DFT results

## Ir3Sb2Te9 (Cmcm)
r2SCAN results
volume: 30 Å³/atom

## TaCuO3 (C2/m)
r2SCAN results
volume: 15 Å³/atom